{"compound": "Sc5OsZn4", "space_group": "R-3m", "method": "r²SCAN", "bulk modulus B [GPa]": 96}
{"compound": "Cu2BeGeS4", "space_group": "I-42m", "method": "r2SCANh, of the electrons alone, at long wavelengths", "birefringence Δn": 0.146, "optical refractive index": 2.605}
{"compound": "Ca3RhC4", "space_group": "C2/m", "method": "r²SCAN", "plasma frequency anisotropy ωp,mid/ωp,max along the principal axes": 0.98, "solar-weighted absorptance of a planar surface [%]": 69, "visible light transmittance of a film 10 nm thick [%]": 53, "plasmonic figure of merit −ε′/ε″ at 633 nm": 0.00, "reflectance at 633 nm [%]": 26, "ΔR between polarizations at 633 nm [points]": 10}
{"compound": "Sc3PdGa3", "space_group": "C2/m", "method": "r²SCAN", "bulk modulus B [GPa]": 94}
{"compound": "Ba3V4O13", "space_group": "C2/c", "method": "GGA-PBEsol", "shear modulus μ [GPa]": 15, "Young modulus [GPa]": 41}
{"compound": "Mg2SeS", "space_group": "P-4m2", "method": "AMSET without the carriers' screening of phonons (r2SCAN's bands fitted to HSE06's, with spin-orbit coupling)", "electron mobility at 600 K (AMSET) [cm² V⁻¹ s⁻¹]": 43, "maximum n-type power factor at 600 K (AMSET) [μW/(cm K²)]": 2.9, "AMSET thermopower at n = 10¹⁹ cm⁻³ and T = 600 K [μV/K]": -216, "maximum figure of merit zT under electron doping at 600 K using an assumed lattice thermal conductivity": 0.15, "AMSET-calculated n-type mobility at 600 K along the axis with the second-highest mobility [cm² V⁻¹ s⁻¹]": 42, "intrinsic electron–polar-phonon scattering rate at 600 K [per ps]": 137.8}
{"compound": "raspite (PbWO4)", "space_group": "P2_1/c", "method": "r2SCAN+rVV10", "formation energy [eV atom⁻¹]": -2.11, "measured": "PbWO4 (tetragonal, I41/a): formation enthalpy -1121.3 kJ/mol, or -1.9369 eV/atom (298 K)"}
{"compound": "Nb3P", "space_group": "Pm-3n", "method": "r²SCAN", "line resistivity at 8 nm linewidth and 300 K (square cross-section, r2SCAN with any spin-orbit coupling correction) [uOhm cm]": 86.3, "Drude relaxation time at 300 K (r2SCAN, with any spin-orbit correction) [fs]": 10.8, "phonon-limited resistivity at 77 K from the Ziman formula (r2SCAN, including any spin-orbit correction) [uOhm cm]": 7.33, "r²SCAN intraband plasma frequency with spin-orbit coupling correction, if any [eV]": 2.72, "d ln ρe-ph/dT at T = 300 K (r2SCAN, SOC-corrected where applicable) [% per K]": 0.376, "maximum-to-minimum directional resistivity ratio from r2SCAN with any spin-orbit coupling correction": 1.00}